Simulation summary

CaRu2Ge2 (space group I4/mmm)
functional: DFT (r2SCAN)
phonon energy at which the cumulative resistivity at 77 K reaches 50% of its total: 12 meV